Relaxed structures from a DFT study of In on B's site at the P core of the 30° Shockley partial in BP (F-43m)

They can include metastable forms and reference structures, such as a clean host or a free molecule. Learned potentials proposed many of the starting structures, and made any amorphous part.

The defect in the dipole's cell (B287InP288), relaxed in r2SCAN:
576
Lattice="17.1489 -15.7539 0.7958 16.2748 15.7539 -0.6512 0 0 12.8304" pbc="T T T"
P 10.003 7.55 -0.253
B 11.878 8.196 -0.159
B 22.993 8.178 -0.188
B 13.81 2.94 -0.062
P 13.769 4.911 -0.11
P 19.334 4.907 -0.083
B 15.624 5.559 -0.085
B 21.172 5.567 -0.122
P 15.606 7.524 -0.095
P 21.153 7.518 -0.13
B 17.459 8.172 -0.087
P 17.461 10.135 -0.062
P 11.893 10.17 -0.137
B 13.768 10.809 -0.075
B 19.31 10.781 -0.076
P 17.545 2.287 -0.019
B 19.378 2.948 -0.041
P 19.327 12.744 -0.018
P 13.813 12.775 -0.009
B 15.685 13.43 0.019
B 12.162 0.299 0.1
B 17.627 0.323 0.061
B 21.471 -2.277 0.21
B 10.394 -2.424 0.286
P 10.434 -0.494 0.339
P 23.417 -5.539 0.356
B 8.578 -5.047 0.395
B 25.289 -4.858 0.445
P 8.578 -3.14 0.414
P 25.293 -2.856 0.405
P 6.714 -5.644 0.481
B 4.885 -2.359 0.596
B 27.21 -2.251 0.729
P 4.866 -0.353 0.766
B 3.112 0.337 0.829
P 32.957 -0.337 0.935
B 31.144 0.334 0.974
P 3.346 2.313 0.969
B 5.251 2.959 1.036
P 27.367 -0.283 1.091
P 5.297 4.933 1.103
B 27.6 3.021 1.231
P 27.621 4.96 1.26
B 7.172 5.59 1.259
B 9.067 8.222 1.318
P 9.137 2.229 1.399
P 25.769 2.394 1.413
P 10.957 4.902 1.412
B 23.935 5.602 1.378
P 23.924 7.539 1.387
B 10.994 2.925 1.473
B 22.143 2.965 1.506
P 16.56 4.905 1.528
P 22.106 4.922 1.468
B 12.822 5.561 1.474
B 18.405 5.558 1.521
P 12.811 7.533 1.46
P 18.385 7.517 1.512
B 14.675 8.181 1.504
B 20.229 8.167 1.487
P 14.686 10.148 1.531
P 20.226 10.12 1.508
B 20.409 0.334 1.639
P 14.765 2.284 1.572
P 20.319 2.296 1.563
B 16.607 2.943 1.572
B 16.546 10.798 1.552
P 16.582 12.763 1.613
B 18.434 13.422 1.612
P 7.631 -0.575 1.688
P 13.069 -0.345 1.719
P 18.582 -0.33 1.668
P 24.077 -0.273 1.667
B 14.885 0.32 1.688
P 14.965 -13.437 1.757
B 16.821 -12.773 1.751
P 16.867 -10.809 1.807
B 18.727 -10.154 1.824
P 18.746 -8.186 1.846
B 15.038 -7.535 1.843
P 15.026 -5.576 1.831
B 16.869 -4.916 1.819
P 16.829 -2.953 1.772
B 13.124 -2.318 1.79
B 18.67 -2.293 1.769
B 9.362 0.262 1.756
B 13.188 -10.147 1.855
P 13.195 -8.195 1.873
B 20.607 -7.531 1.885
P 20.602 -5.56 1.868
B 11.335 -4.978 1.904
B 22.461 -4.894 1.926
P 11.31 -3.037 1.874
P 22.431 -2.923 1.86
B 24.284 -2.229 1.92
P 24.344 -8.186 2.03
B 9.5 -7.578 1.976
P 9.496 -5.641 1.989
B 7.643 -2.472 2.016
B 25.764 0.536 1.988
P 26.232 -5.542 2.093
B 5.793 -4.994 2.108
P 5.798 -3.051 2.149
B 28.115 -4.917 2.251
P 28.153 -2.946 2.321
B 5.98 0.29 2.321
B 30.054 -2.313 2.399
P 2.227 -0.343 2.405
B 0.422 0.332 2.439
P 30.241 -0.334 2.565
B 28.463 0.337 2.639
P 6.2 2.26 2.63
P 28.513 2.33 2.78
B 8.123 2.869 2.913
P 8.126 4.879 2.888
B 26.701 5.608 2.887
B 24.841 3.112 2.981
P 24.842 5.011 2.977
B 10.001 5.553 2.98
P 10.002 7.544 2.953
B 11.875 8.192 3.049
B 23.001 8.173 3.019
P 11.959 2.272 3.124
P 23.058 2.333 3.114
B 13.812 2.939 3.15
P 13.767 4.906 3.098
P 19.341 4.907 3.124
B 15.622 5.559 3.122
B 21.179 5.566 3.084
P 15.606 7.524 3.112
P 21.158 7.52 3.078
B 17.461 8.175 3.12
P 17.467 10.139 3.144
P 11.889 10.17 3.073
B 13.764 10.808 3.137
B 19.319 10.789 3.129
B 23.094 0.356 3.217
P 17.554 2.288 3.187
B 19.387 2.947 3.165
P 13.805 12.775 3.205
P 19.35 12.754 3.183
B 15.675 13.429 3.234
P 17.717 -13.438 3.347
P 15.83 -0.335 3.287
P 21.308 -0.314 3.278
B 12.071 0.308 3.293
B 17.655 0.325 3.268
B 14.073 -12.766 3.388
B 19.59 -12.772 3.372
P 14.103 -10.808 3.439
P 19.645 -10.807 3.432
B 15.951 -10.151 3.421
P 15.964 -8.19 3.442
B 17.815 -7.533 3.445
P 17.805 -5.569 3.432
B 14.098 -4.929 3.437
P 14.063 -2.967 3.392
P 19.617 -2.947 3.397
B 15.895 -2.3 3.366
B 21.46 -2.275 3.419
P 10.227 -0.386 3.382
B 21.517 -10.159 3.489
P 21.542 -8.182 3.507
B 12.274 -7.556 3.494
P 12.266 -5.61 3.487
B 19.656 -4.911 3.452
B 10.355 -2.351 3.458
P 10.431 -8.212 3.554
B 23.41 -7.52 3.597
P 23.418 -5.537 3.565
B 8.558 -4.983 3.608
P 8.545 -3.029 3.618
P 25.305 -2.868 3.607
P 6.717 -5.634 3.688
B 25.293 -4.863 3.651
B 4.928 -2.354 3.797
B 27.233 -2.263 3.919
P 5.048 -0.373 3.92
B 25.799 0.531 3.875
B 3.225 0.323 3.988
P 27.476 -0.297 4.191
P 32.927 -0.337 4.172
B 31.113 0.334 4.214
P 3.367 2.306 4.164
B 5.264 2.948 4.23
P 5.304 4.924 4.301
B 27.615 3.025 4.41
B 7.185 5.559 4.447
P 25.793 2.387 4.479
P 27.626 4.961 4.46
B 9.067 8.22 4.524
P 9.115 2.232 4.619
P 10.954 4.9 4.619
B 23.935 5.605 4.611
P 23.926 7.543 4.611
B 10.988 2.923 4.679
B 22.14 2.968 4.723
P 16.562 4.906 4.734
P 22.105 4.925 4.684
B 12.822 5.559 4.681
B 18.407 5.56 4.726
P 12.812 7.531 4.667
P 18.386 7.518 4.718
B 14.677 8.18 4.711
B 20.231 8.169 4.693
P 14.689 10.147 4.736
P 20.227 10.122 4.716
P 24.181 -0.267 4.763
P 14.771 2.287 4.773
P 20.317 2.297 4.779
B 16.612 2.944 4.777
B 16.551 10.798 4.757
P 16.591 12.764 4.816
B 18.449 13.423 4.811
P 13.057 -0.345 4.884
P 18.582 -0.329 4.891
B 14.88 0.322 4.863
B 20.399 0.334 4.87
P 14.958 -13.436 4.974
B 16.814 -12.771 4.966
P 16.863 -10.807 5.018
B 18.723 -10.15 5.034
P 15.03 -5.579 5.039
B 16.872 -4.918 5.028
P 11.303 -2.998 5.045
P 16.832 -2.956 4.98
B 13.125 -2.312 4.985
B 18.671 -2.294 4.98
B 9.273 0.275 4.956
B 13.193 -10.15 5.06
P 13.2 -8.203 5.08
P 18.744 -8.183 5.055
B 15.041 -7.537 5.051
B 20.605 -7.526 5.093
P 20.604 -5.555 5.075
B 11.331 -4.958 5.088
B 22.465 -4.883 5.13
P 22.441 -2.911 5.063
B 24.306 -2.221 5.111
P 24.35 -8.199 5.227
B 9.502 -7.576 5.172
P 9.499 -5.638 5.174
P 26.228 -5.541 5.302
B 5.793 -4.991 5.318
B 7.623 -2.44 5.278
P 5.795 -3.049 5.369
B 28.109 -4.913 5.463
P 28.142 -2.937 5.538
B 30.037 -2.308 5.614
P 2.286 -0.343 5.579
B 0.469 0.332 5.622
B 5.908 0.313 5.57
P 7.613 -0.542 5.658
P 30.151 -0.324 5.801
P 6.185 2.277 5.848
B 28.31 0.36 5.878
P 28.467 2.336 5.993
B 8.12 2.888 6.126
P 8.123 4.891 6.095
B 26.706 5.599 6.093
B 24.903 2.96 6.18
P 24.874 4.93 6.179
B 10.003 5.559 6.185
P 10.004 7.547 6.158
B 22.997 8.185 6.225
P 11.976 2.282 6.321
P 23.083 2.314 6.316
P 13.773 4.912 6.304
P 19.338 4.91 6.332
B 15.627 5.563 6.328
B 21.174 5.57 6.292
P 15.609 7.527 6.319
P 21.157 7.523 6.285
B 11.877 8.193 6.254
B 17.463 8.177 6.327
P 11.893 10.169 6.277
B 13.768 10.808 6.34
B 19.318 10.79 6.337
B 23.228 0.36 6.4
P 17.55 2.289 6.394
B 13.824 2.947 6.353
B 19.382 2.95 6.373
P 17.467 10.139 6.351
P 13.813 12.775 6.406
P 19.341 12.753 6.392
B 15.686 13.43 6.434
P 17.73 -13.437 6.548
P 10.345 -0.367 6.485
P 15.82 -0.335 6.481
P 21.381 -0.315 6.468
B 12.143 0.316 6.464
B 17.639 0.325 6.469
B 14.051 -12.772 6.601
B 19.6 -12.775 6.571
P 14.095 -10.811 6.65
P 19.649 -10.808 6.633
B 15.946 -10.153 6.631
P 17.807 -5.568 6.641
B 14.096 -4.93 6.64
P 14.06 -2.968 6.593
P 19.622 -2.943 6.604
B 10.377 -2.356 6.646
B 15.892 -2.3 6.569
B 21.471 -2.276 6.625
B 21.521 -10.16 6.689
P 15.963 -8.19 6.651
P 21.543 -8.182 6.709
B 12.273 -7.559 6.691
B 17.815 -7.532 6.654
P 12.263 -5.611 6.677
B 19.659 -4.909 6.66
P 10.426 -8.209 6.76
B 23.41 -7.516 6.791
P 23.415 -5.533 6.766
B 8.582 -5.033 6.802
P 8.586 -3.121 6.801
P 25.292 -2.854 6.82
P 6.722 -5.633 6.893
B 25.288 -4.855 6.858
B 4.907 -2.348 7.005
B 27.209 -2.25 7.144
P 4.963 -0.35 7.145
B 3.176 0.334 7.219
P 32.958 -0.337 7.35
B 31.145 0.335 7.391
P 3.358 2.315 7.375
B 5.255 2.963 7.442
P 27.364 -0.282 7.507
P 5.299 4.939 7.508
B 27.6 3.021 7.647
B 7.172 5.607 7.632
P 27.621 4.961 7.677
B 9.068 8.229 7.725
P 9.149 2.264 7.806
P 25.769 2.394 7.829
P 10.966 4.916 7.822
B 23.936 5.604 7.792
P 23.925 7.542 7.8
B 11.009 2.943 7.877
B 22.143 2.966 7.921
P 16.564 4.909 7.942
P 22.107 4.924 7.883
B 12.829 5.569 7.887
B 18.408 5.562 7.935
P 12.816 7.539 7.874
P 18.388 7.521 7.926
B 14.679 8.185 7.918
B 20.233 8.173 7.901
P 20.232 10.127 7.921
P 14.689 10.152 7.944
P 7.695 -0.537 8.008
B 9.417 0.295 8.02
P 14.773 2.289 7.981
P 20.319 2.297 7.979
B 16.613 2.946 7.986
B 16.55 10.801 7.965
P 16.589 12.766 8.025
B 18.445 13.424 8.022
P 13.093 -0.343 8.082
P 18.581 -0.329 8.083
P 24.077 -0.273 8.083
B 14.899 0.323 8.065
B 20.409 0.334 8.055
P 14.966 -13.436 8.173
B 16.821 -12.772 8.166
P 16.867 -10.808 8.223
B 18.726 -10.152 8.239
P 15.027 -5.576 8.245
B 16.87 -4.916 8.234
P 11.316 -3.038 8.233
P 16.83 -2.953 8.186
B 13.13 -2.317 8.191
B 18.67 -2.293 8.184
B 13.188 -10.147 8.272
P 13.195 -8.195 8.288
P 18.745 -8.185 8.262
B 15.039 -7.535 8.258
B 20.607 -7.53 8.3
P 20.602 -5.56 8.283
B 11.339 -4.979 8.282
B 22.461 -4.893 8.34
P 22.431 -2.923 8.276
B 24.283 -2.229 8.336
P 24.343 -8.174 8.42
B 9.5 -7.571 8.389
P 9.497 -5.63 8.395
B 7.657 -2.433 8.392
B 25.763 0.536 8.405
P 26.233 -5.538 8.505
B 5.802 -4.983 8.52
P 5.815 -3.037 8.557
B 28.117 -4.915 8.665
P 28.153 -2.944 8.735
B 6.049 0.306 8.72
B 30.054 -2.312 8.813
P 2.259 -0.342 8.801
B 0.444 0.332 8.841
P 30.24 -0.333 8.979
P 6.208 2.287 9.034
B 28.463 0.338 9.054
P 28.513 2.33 9.195
B 8.099 3 9.253
P 8.11 4.958 9.255
B 26.7 5.612 9.302
B 24.84 3.114 9.396
P 24.841 5.012 9.391
B 10.008 5.58 9.385
P 10.008 7.561 9.364
B 23.003 8.176 9.432
P 10.437 -0.476 9.481
P 11.968 2.287 9.526
P 23.057 2.334 9.53
P 13.773 4.916 9.512
P 19.34 4.907 9.539
B 15.627 5.563 9.536
B 21.179 5.567 9.499
P 15.609 7.528 9.526
P 21.158 7.521 9.492
B 11.881 8.203 9.463
B 17.463 8.177 9.534
P 11.893 10.177 9.487
B 19.32 10.789 9.543
B 23.092 0.356 9.633
P 17.551 2.289 9.603
B 13.819 2.947 9.562
B 19.386 2.947 9.581
P 17.468 10.141 9.557
B 13.768 10.813 9.551
P 13.808 12.778 9.618
P 19.353 12.754 9.596
B 15.68 13.431 9.646
P 15.817 -0.335 9.696
P 21.306 -0.314 9.695
B 12.164 0.317 9.653
B 17.646 0.325 9.681
P 17.723 -13.438 9.758
B 14.073 -12.764 9.804
B 19.595 -12.774 9.782
P 19.648 -10.808 9.843
B 15.951 -10.15 9.837
P 17.804 -5.568 9.848
B 14.096 -4.926 9.849
P 14.06 -2.966 9.803
P 19.615 -2.947 9.814
B 10.394 -2.395 9.82
B 15.892 -2.299 9.778
B 21.459 -2.276 9.836
P 14.103 -10.805 9.855
B 21.52 -10.158 9.9
P 15.964 -8.188 9.858
P 21.543 -8.183 9.92
B 12.271 -7.547 9.904
B 17.815 -7.532 9.861
P 12.262 -5.597 9.891
B 19.656 -4.911 9.868
P 10.43 -8.206 9.968
B 23.413 -7.523 10.004
P 23.419 -5.538 9.977
B 8.557 -4.961 10.017
P 8.547 -2.992 10.02
P 25.305 -2.868 10.022
P 6.718 -5.63 10.101
B 25.294 -4.863 10.065
B 4.936 -2.36 10.21
B 27.234 -2.263 10.334
P 5.065 -0.378 10.327
B 25.799 0.531 10.291
B 3.236 0.322 10.392
P 27.476 -0.297 10.606
P 32.937 -0.336 10.578
B 31.119 0.334 10.623
P 3.37 2.305 10.574
B 5.263 2.951 10.643
P 5.305 4.928 10.715
B 27.615 3.027 10.825
P 25.793 2.389 10.894
P 9.065 2.61 10.929
P 27.626 4.964 10.875
B 7.181 5.574 10.858
B 9.068 8.223 10.939
P 10.986 4.948 11.032
B 23.934 5.606 11.026
P 23.924 7.545 11.025
B 11.01 2.992 11.074
B 22.138 2.968 11.139
P 16.559 4.904 11.15
P 22.104 4.925 11.099
B 12.84 5.59 11.097
B 18.403 5.555 11.142
P 18.381 7.512 11.134
P 12.823 7.551 11.082
B 14.684 8.191 11.126
B 20.223 8.158 11.108
P 20.214 10.106 11.131
P 24.181 -0.267 11.179
P 14.764 2.285 11.19
P 20.315 2.297 11.195
B 16.607 2.942 11.194
P 14.693 10.154 11.151
B 16.553 10.801 11.172
P 16.592 12.765 11.23
B 18.449 13.423 11.226
P 13.05 -0.351 11.308
P 18.571 -0.329 11.308
In 9.191 0.307 11.28
B 14.871 0.32 11.285
B 20.392 0.333 11.286
P 14.96 -13.436 11.387
B 16.818 -12.772 11.378
P 16.865 -10.808 11.432
B 18.726 -10.151 11.448
B 16.868 -4.916 11.443
P 16.827 -2.953 11.397
B 13.126 -2.315 11.401
B 18.667 -2.293 11.396
B 13.191 -10.144 11.476
P 13.196 -8.193 11.496
P 18.746 -8.184 11.47
B 15.039 -7.534 11.466
B 20.608 -7.528 11.508
P 15.025 -5.575 11.455
P 20.605 -5.557 11.491
B 11.329 -4.952 11.502
B 22.467 -4.889 11.547
P 11.306 -2.995 11.461
P 22.442 -2.915 11.479
B 24.307 -2.222 11.527
P 24.348 -8.193 11.643
B 9.5 -7.569 11.585
P 9.495 -5.628 11.587
P 26.23 -5.539 11.718
B 5.775 -5.02 11.733
B 7.582 -2.489 11.73
P 5.768 -3.094 11.787
B 28.111 -4.911 11.878
P 28.144 -2.936 11.953
B 30.039 -2.307 12.028
P 2.28 -0.344 11.991
B 0.467 0.331 12.031
B 5.78 0.314 12.04
P 30.155 -0.324 12.213
P 7.339 -0.67 12.311
B 28.313 0.36 12.291
P 6.163 2.274 12.27
P 28.468 2.336 12.407
B 8.087 2.945 12.548
P 8.102 4.922 12.54
B 26.706 5.602 12.507
B 24.903 2.96 12.594
P 24.874 4.931 12.594
B 10.001 5.562 12.606
P 11.956 2.272 12.742
P 23.083 2.314 12.73
B 23.228 0.36 12.814
P 15.801 -0.336 12.912
P 21.379 -0.316 12.882
P 17.731 -13.439 12.961
B 14.051 -12.771 13.014
B 19.601 -12.777 12.985
P 19.651 -10.81 13.049
B 15.947 -10.153 13.045
P 14.054 -2.965 13.015
P 19.621 -2.944 13.019
B 15.886 -2.3 12.989
P 14.095 -10.809 13.063
B 21.523 -10.163 13.107
P 15.962 -8.19 13.065
P 21.544 -8.185 13.127
B 12.268 -7.549 13.111
B 17.815 -7.532 13.069
P 12.256 -5.596 13.104
P 17.806 -5.567 13.055
B 14.092 -4.926 13.059
B 19.659 -4.909 13.075
P 10.424 -8.206 13.174
B 23.413 -7.525 13.217
